Simulation summary

With r2SCAN with half a core hole, we obtain for an O atom (neighbours Ga at 1.88 Å (which has 4 O), Ga at 1.89 Å (3 O), Ga at 1.92 Å (4 O); 3.01 Å from the defect) at an O vacancy (charge 0; the missing O was bonded to 1 In and 2 Ga; nearest metals Ga at 1.7 Å, In at 1.9 Å, Ga at 2.4 Å, In at 3.3 Å and Ga at 3.4 Å) in amorphous InGaZnO4 (cooled at 3 K/ps) (1 eV broadening, energy scale calibrated to ZnO's measured peak) (remark: such values missed their lab check; a learned potential made the glass) a rising-edge energy at 0.25 Mb in the O K-edge absorption spectrum of 532.91 eV, a center of gravity of the O K-edge absorption from 528 to 548 eV of 539.28 eV, an O K-edge XAS peak position (1st of 2 peaks) of 535.6 eV and an O K-edge XAS peak position (peak 2 of 2) of 539.0 eV.